Simulation summary

| Crystal | Space group | System | Functional | Electronic density of states near the Fermi level (within about 0.4 eV) [states/eV per atom] |
|---|---|---|---|---|
| Cu6NiZn | P4/mmm, no. 123 | neutral Va(Ni) center, 32-site supercell | vdW-DF3-opt1 | 0.380 |
| Ba2Ga7Sn | C222, no. 21 | - | GGA-PBEsol | 0.289 |